First-principles data

Task: estimate the r2SCAN+D3(BJ)-ATM result for Li5 O5 Ta1 (C2/m, #12).
Answer: volume 9.6 Å³ per atom